{"formula": "ScTaO4", "sg": "Cmmm", "xc": "HISS", "bulk modulus [GPa]": 220}
{"formula": "tetragonal Nb2MoCo", "sg": "P4/mmm, #123", "xc": "SevenNet-l3i5 (machine-learned potential)", "bulk modulus [GPa]": 205}
{"formula": "Al2WO6", "sg": "P-31m", "xc": "PET-MAD-S 1.6 (machine-learned potential)", "bulk modulus [GPa]": 256}
{"formula": "Li2PbF6", "sg": "P-31m", "xc": "PET-MAD-S 1.6 (machine-learned potential)", "bulk modulus [GPa]": 61}
{"formula": "rhombohedral Ge3C", "sg": "R-3m, #166", "xc": "DFT-r2SCAN", "bulk modulus [GPa]": 98}
{"formula": "tetragonal CaPt3P", "sg": "I4mm, #107", "xc": "DFT-PBEsol", "bulk modulus [GPa]": 166}
{"formula": "orthorhombic MgSn2P2", "sg": "Cmc21, #36", "xc": "DFT-r2SCAN", "bulk modulus [GPa]": 31}
{"formula": "Sc2HfP2", "sg": "Immm", "xc": "DFT-PBEsol", "bulk modulus [GPa]": 88}
{"formula": "rhombohedral Cd2Mg2SeTe3", "sg": "R3m, #160", "xc": "PET-OMAD-S (machine-learned potential)", "bulk modulus [GPa]": 39}
{"formula": "monoclinic Pb2HgSnSe4", "sg": "P2/m, #10", "xc": "DFT-PBEsol", "bulk modulus [GPa]": 57}
{"formula": "tetragonal Ba4Ca3ScSb4", "sg": "I-42m, #121", "xc": "DFT-r2SCAN", "bulk modulus [GPa]": 31}
{"formula": "Lu2Rh2Sb", "sg": "Immm", "xc": "DFT-PBEsol", "bulk modulus [GPa]": 129}
{"formula": "LiSr2NSe", "sg": "P4/mmm", "xc": "PBEsol+D3", "bulk modulus [GPa]": 59}
{"formula": "tetragonal ZrNiCuSi2", "sg": "I-4m2, #119", "xc": "DFT (LDA)", "bulk modulus [GPa]": 185}
{"formula": "monoclinic Na2MoO2Se2", "sg": "C2/c, #15", "xc": "DFT-r2SCAN", "bulk modulus [GPa]": 15}
{"formula": "orthorhombic Ti2RhAl5", "sg": "Cmmm, #65", "xc": "DFT-PBEsol", "bulk modulus [GPa]": 133}
{"formula": "monoclinic Sr2Ca2Mg2P2BiSb", "sg": "Cm, #8", "xc": "PET-MAD-S 1.6 (machine-learned potential)", "bulk modulus [GPa]": 39}
{"formula": "tetragonal ordered Mg0.75Hg0.25O", "sg": "P4/nmm, #129", "xc": "SevenNet-0 (machine-learned potential)", "bulk modulus [GPa]": 138}
{"formula": "monoclinic In2GaAlP3Sb", "sg": "Cm, #8", "xc": "PET-OMAD-S (machine-learned potential)", "bulk modulus [GPa]": 63}
{"formula": "rhombohedral LaAuNiZn", "sg": "R3m, #160", "xc": "DFT-PBEsol", "bulk modulus [GPa]": 91}
{"formula": "orthorhombic Rh2AgZn3", "sg": "Cmmm, #65", "xc": "SevenNet-l3i5 (machine-learned potential)", "bulk modulus [GPa]": 142}
{"formula": "Nb2V3Fe", "sg": "R-3m", "xc": "DFT-HSE06", "bulk modulus [GPa]": 227}
{"formula": "monoclinic BaAu2SnO2Se2", "sg": "C2, #5", "xc": "DFT-PBEsol", "bulk modulus [GPa]": 14}
{"formula": "cubic La3EuPo4", "sg": "Pm-3m, #221", "xc": "DFT-r2SCAN", "bulk modulus [GPa]": 47}